DFT results

We ran PBEsol on a thin (110)-oriented layer of Ra (thickness of about 11 Å, with substitution of the outermost Ra by Mo) and found that its calculated electronic band gap is 0.00 eV.